DFT results

At the r²SCAN+rVV10 with HSE06 band edges level, I-42d CuInSe2(101) on I-42d CdSnP2(101), fit 2 (remark: this method missed its lab check) shows a valence band offset ΔE_v (positive if lower in the substrate) of -0.28 eV and a conduction band offset ΔE_c (positive if lower in the substrate) of -0.74 eV.
According to DFT (r2SCAN), the a-HfO2–crystalline Hf3TaN4 interface, interfacial oxygen 2 nm⁻² (remark: a learned potential made the glass; this method failed its lab check) has an effective metal work function of 3.787 eV.